DFT results

LDA run on gadolinium and tantalum co-doped Hf0.5Zr0.5O2, monoclinic P21/c polymorph, 12.5% and 12.5% of cation sites respectively, fully relaxed, single Hf12Zr12Gd4Ta4O64 SQS finished: mean static dielectric constant at fixed strain = 19.5, lowest eigenvalue of the clamped static dielectric tensor = 15.6, intermediate principal static dielectric constant at constant strain = 20.4, maximum principal static dielectric constant, strain-clamped = 22.5
r²SCAN run on HfO2 in the monoclinic P21/c phase, epitaxially strained to the (001) plane of the polar phase at +2% biaxial strain, in its own lowest-energy orientation (remark: not checked against measurements) finished: mean static dielectric constant at fixed strain = 17.6, clamped static ε⊥ with the long axis and the twofold axis in-plane = 20.2, mean high-frequency relative permittivity = 4.54, lowest eigenvalue of the clamped static dielectric tensor = 14.8, intermediate principal static dielectric constant at constant strain = 17.9, maximum principal static dielectric constant, strain-clamped = 20.2
HSE06 run on Dy-doped monoclinic HfO2 (P21/c) with Dy on 12.5% of cation sites and charge-compensating vacancies on 3.12% of O sites, fully relaxed, single Hf28Dy4O62 SQS finished: mean static dielectric constant at fixed strain = 16.9, lowest eigenvalue of the clamped static dielectric tensor = 14.8, intermediate principal static dielectric constant at constant strain = 17.2, maximum principal static dielectric constant, strain-clamped = 18.7
HSE06 run on silicon-doped ZrO2, monoclinic P21/c polymorph, 3.12% cation-site doping, fully relaxed, single Zr31SiO64 SQS finished: mean static dielectric constant at fixed strain = 18.8, lowest eigenvalue of the clamped static dielectric tensor = 16.0, intermediate principal static dielectric constant at constant strain = 19.2, maximum principal static dielectric constant, strain-clamped = 21.1
PBEsol run on rutile TiO2 with 2 Y for Ti and 1 O vacancy in 8 formula units, lowest arrangement found, (101) film clamped to the lattice of IrO2, space group P1, the ideal rutile cell's axes, single domain at 0 K and fixed strain (remark: the same calculation in r2SCAN+rVV10 missed its lab check; the rutile cell is partly reconstructed; the cell is polar, so this may be a frozen ferroelectric's response; undoped rutile TiO2 comes out much too soft) finished: mean static dielectric constant ε0 = 42.9, static relative permittivity along the film normal = 50.9, static relative permittivity along the a axis = 31.3, static dielectric constant along b = 33.6, static dielectric constant along c = 63.8
r²SCAN run on monoclinic (P21/c) ZrO2 with Bi on 18.8% of the cation sites and compensating vacancies on 4.69% of the O sites, stress-free, one quasi-random Zr26Bi6O61 cell finished: mean static dielectric constant at fixed strain = 22.6, lowest eigenvalue of the clamped static dielectric tensor = 19.5, intermediate principal static dielectric constant at constant strain = 23.9, maximum principal static dielectric constant, strain-clamped = 24.3
PBEsol run on tetragonal (P42/nmc) Hf0.5Zr0.5O2 with Ge on 6.25% of the cation sites, clamped to the polar phase's (111) plane at -1% biaxial strain, in its own lowest orientation, one quasi-random Hf15Zr15Ge2O64 cell (remark: the same calculation in r2SCAN+rVV10 missed its lab check; the tetragonal cell is distorted, and is tetragonal only on average) finished: mean static dielectric constant at fixed strain = 35.6, out-of-plane static dielectric constant (constant strain, fourfold axis ~55° from the surface normal) = 34.0, lowest eigenvalue of the clamped static dielectric tensor = 20.3, intermediate principal static dielectric constant at constant strain = 35.0, maximum principal static dielectric constant, strain-clamped = 51.6
r2SCAN+rVV10 with PBEsol's Born charges and ε∞ run on CaTiO3-based perovskite alloy with 4 La on the Ca sublattice and 4 Ga on the Ti sublattice per 8 formula units, single quasirandom supercell, lattice fixed at its zero-stress parameters, P1 symmetry, a ≤ b ≤ c in pseudocubic notation, single-domain state at 0 K (remark: this method missed its lab check; the perovskite cell's tilts and polarity may come from its cation order; the cell is polar, so this may be a frozen ferroelectric's response; r2SCAN+rVV10 overestimates undoped CaTiO3's permittivity) finished: mean static dielectric constant ε0 = 64.2, static relative permittivity along the a axis = 65.8, static dielectric constant along b = 85.5, static dielectric constant along c = 41.4
r²SCAN run on O-deficient t-Hf0.5Zr0.5O2 (P42/nmc) with 1.56% of O sites vacant and uncompensated, -2% biaxial strain relative to the polar phase's (111) plane, lowest-energy orientation for this phase, one Hf16Zr16O63 SQS cell (remark: the same calculation in r2SCAN+rVV10 missed its lab check; the tetragonal cell is distorted, and is tetragonal only on average) finished: mean static dielectric constant at fixed strain = 23.6, out-of-plane static dielectric constant (constant strain, fourfold axis ~55° from the surface normal) = 19.4, lowest eigenvalue of the clamped static dielectric tensor = 16.3, intermediate principal static dielectric constant at constant strain = 22.7, maximum principal static dielectric constant, strain-clamped = 31.8
r²SCAN run on titanium-doped HfO2, monoclinic P21/c polymorph, 12.5% cation-site doping, 0% biaxial strain relative to the polar phase's (111) plane, lowest-energy orientation for this phase, one Hf28Ti4O64 SQS cell (remark: not checked against measurements; the monoclinic phase is strongly distorted) finished: mean static dielectric constant at fixed strain = 29.6, strain-clamped static permittivity along the film normal, long axis at ~55° and twofold axis at ~55° to the normal, normal within its acute angle = 25.6, mean high-frequency relative permittivity = 4.76, lowest eigenvalue of the clamped static dielectric tensor = 17.3, intermediate principal static dielectric constant at constant strain = 29.0, maximum principal static dielectric constant, strain-clamped = 42.6
r2SCAN+rVV10 run on tetragonal polymorph of Hf0.5Zr0.5O2 (P42/nmc), -1% biaxial strain relative to the polar phase's (111) plane, lowest-energy orientation for this phase, one Hf16Zr16O64 SQS cell (remark: this method missed its lab check; functionals disagree widely) finished: mean static dielectric constant at fixed strain = 70.2, out-of-plane static dielectric constant (constant strain, fourfold axis ~55° from the surface normal) = 104.0, lowest eigenvalue of the clamped static dielectric tensor = 17.6, intermediate principal static dielectric constant at constant strain = 51.2, maximum principal static dielectric constant, strain-clamped = 141.8
LDA run on t-Hf0.5Zr0.5O2:Ca (P42/nmc) with 6.25% Ca on the cation sublattice and 3.12% charge-compensating V_O on the O sublattice, +2% biaxial strain relative to the polar phase's (001) plane, lowest-energy orientation for this phase, one Hf15Zr15Ca2O62 SQS cell (remark: the same calculation in r2SCAN+rVV10 missed its lab check; the tetragonal cell is distorted, and is tetragonal only on average) finished: mean static dielectric constant at fixed strain = 31.9, zero-frequency out-of-plane permittivity, strain-clamped, with in-plane fourfold axis = 37.4, lowest eigenvalue of the clamped static dielectric tensor = 24.6, intermediate principal static dielectric constant at constant strain = 30.3, maximum principal static dielectric constant, strain-clamped = 40.8
r²SCAN run on tetragonal (P42/nmc) ZrO2 with Lu on 12.5% of the cation sites and Nb on 12.5% of the cation sites, stress-free, one quasi-random Zr24Lu4Nb4O64 cell (remark: the same calculation in r2SCAN+rVV10 missed its lab check) finished: mean static dielectric constant at fixed strain = 38.6, lowest eigenvalue of the clamped static dielectric tensor = 21.5, intermediate principal static dielectric constant at constant strain = 45.8, maximum principal static dielectric constant, strain-clamped = 48.5
r2SCAN+rVV10 run on Ce-alloyed polar Pca2₁ Hf0.5Zr0.5O2 with Ce on 6.25% of cation sites, (001)-oriented film at -3% biaxial strain, single Hf15Zr15Ce2O64 special quasirandom structure (remark: not checked against measurements) finished: mean static dielectric constant at fixed strain = 22.1, εzz^S (static, z along the film normal) = 24.6, mean high-frequency relative permittivity = 5.05, clamped static relative permittivity along a (long axis) = 19.1, ε22^S (static) = 22.6, static dielectric tensor component ε33 at fixed strain, with 3 along the polar axis c = 24.6
LDA run on Zn-doped monoclinic Hf0.5Zr0.5O2 (P21/c) with Zn on 3.12% of cation sites and charge-compensating vacancies on 1.56% of O sites, +2% biaxial strain relative to the polar phase's (001) plane, lowest-energy orientation for this phase, one Zr16Hf15ZnO63 SQS cell (remark: not checked against measurements) finished: mean static dielectric constant at fixed strain = 18.2, clamped static ε⊥ with the long axis and the twofold axis in-plane = 20.5, mean high-frequency relative permittivity = 5.08, lowest eigenvalue of the clamped static dielectric tensor = 15.4, intermediate principal static dielectric constant at constant strain = 18.6, maximum principal static dielectric constant, strain-clamped = 20.6
r²SCAN run on strontium-doped Hf0.25Zr0.75O2 in the polar Pca2_1 phase, Sr on 3.12% of cation sites with compensating V_O on 1.56% of O sites, fully relaxed, single Zr24Hf7SrO63 SQS finished: mean static dielectric constant at fixed strain = 25.1, clamped static relative permittivity along a (long axis) = 21.5, ε22^S (static) = 26.5, static dielectric tensor component ε33 at fixed strain, with 3 along the polar axis c = 27.1